Formula & Symmetry & Method & Electron effective mass [m₀] \\
\hline
YBe3As3 & R-3 & r²SCAN & 0.46 \\